First-principles data

compound	space group	theory	result
ordered TiTa0.5Nb0.5	F-43m, #216	DFT-r2SCAN	11 component of the elastic stiffness tensor in Voigt notation 186 GPa; 12 component of the elastic stiffness tensor in Voigt notation 121 GPa; 44 component of the elastic stiffness tensor in Voigt notation 26.9 GPa
TaP3	Imm2	DFT-r2SCAN	44 component of the elastic stiffness tensor in Voigt notation 136 GPa; 55 component of the elastic stiffness tensor in Voigt notation 137 GPa; 66 component of the elastic stiffness tensor in Voigt notation 75.4 GPa
CdZn4Te4Se	Imm2	r2SCAN+rVV10	44 component of the elastic stiffness tensor in Voigt notation 31.5 GPa; 55 component of the elastic stiffness tensor in Voigt notation 30.9 GPa; 66 component of the elastic stiffness tensor in Voigt notation 14.2 GPa
NdMoO4Br	P-1	DFT-r2SCAN	11 component of the elastic stiffness tensor in Voigt notation 113 GPa; 12 component of the elastic stiffness tensor in Voigt notation 27.8 GPa; 13 component of the elastic stiffness tensor in Voigt notation 43.5 GPa; 22 component of the elastic stiffness tensor in Voigt notation 131 GPa; 23 component of the elastic stiffness tensor in Voigt notation 21.9 GPa; 33 component of the elastic stiffness tensor in Voigt notation 108 GPa
calcium peroxide (CaO2)	C2/c, #15	DFT-r2SCAN	44 component of the elastic stiffness tensor in Voigt notation 61.3 GPa; 55 component of the elastic stiffness tensor in Voigt notation 56.1 GPa; 66 component of the elastic stiffness tensor in Voigt notation 40.2 GPa; 15 component of the elastic stiffness tensor in Voigt notation 7.7 GPa; 25 component of the elastic stiffness tensor in Voigt notation -11.8 GPa; 35 component of the elastic stiffness tensor in Voigt notation -3.1 GPa
Fe2PdZr8	C2/m, #12	DFT-r2SCAN	44 component of the elastic stiffness tensor in Voigt notation 44.2 GPa; 55 component of the elastic stiffness tensor in Voigt notation 31.6 GPa; 66 component of the elastic stiffness tensor in Voigt notation 48.1 GPa; 15 component of the elastic stiffness tensor in Voigt notation -0.1 GPa; 25 component of the elastic stiffness tensor in Voigt notation -3.8 GPa; 35 component of the elastic stiffness tensor in Voigt notation 1.1 GPa
Sc2Si4W3	Pnma, #62	DFT-r2SCAN	44 component of the elastic stiffness tensor in Voigt notation 133 GPa; 55 component of the elastic stiffness tensor in Voigt notation 106 GPa; 66 component of the elastic stiffness tensor in Voigt notation 101 GPa
NiO6Se2	P21/c, #14	r2SCAN+U	11 component of the elastic stiffness tensor in Voigt notation 168 GPa; 12 component of the elastic stiffness tensor in Voigt notation 35.8 GPa; 13 component of the elastic stiffness tensor in Voigt notation 25.9 GPa; 22 component of the elastic stiffness tensor in Voigt notation 48.5 GPa; 23 component of the elastic stiffness tensor in Voigt notation 38.3 GPa; 33 component of the elastic stiffness tensor in Voigt notation 79.8 GPa
Ti3PtC	Imma	DFT-r2SCAN	44 component of the elastic stiffness tensor in Voigt notation 96.1 GPa; 55 component of the elastic stiffness tensor in Voigt notation 97.9 GPa; 66 component of the elastic stiffness tensor in Voigt notation 79.3 GPa
MgNiPt2	P4/mmm, #123	DFT-r2SCAN	11 component of the elastic stiffness tensor in Voigt notation 263 GPa; 12 component of the elastic stiffness tensor in Voigt notation 144 GPa; 13 component of the elastic stiffness tensor in Voigt notation 150 GPa; 33 component of the elastic stiffness tensor in Voigt notation 226 GPa; 44 component of the elastic stiffness tensor in Voigt notation 107 GPa; 66 component of the elastic stiffness tensor in Voigt notation 125 GPa
calcium magnesium metasilicate (CaMgSi2O6)	C2/c, #15	DFT-r2SCAN	11 component of the elastic stiffness tensor in Voigt notation 97.0 GPa; 12 component of the elastic stiffness tensor in Voigt notation 75.2 GPa; 13 component of the elastic stiffness tensor in Voigt notation 51.4 GPa; 22 component of the elastic stiffness tensor in Voigt notation 126 GPa; 23 component of the elastic stiffness tensor in Voigt notation 76.7 GPa; 33 component of the elastic stiffness tensor in Voigt notation 290 GPa
Ga3PtRu2	Cmmm, #65	DFT-r2SCAN	44 component of the elastic stiffness tensor in Voigt notation 85.7 GPa; 55 component of the elastic stiffness tensor in Voigt notation 103 GPa; 66 component of the elastic stiffness tensor in Voigt notation 117 GPa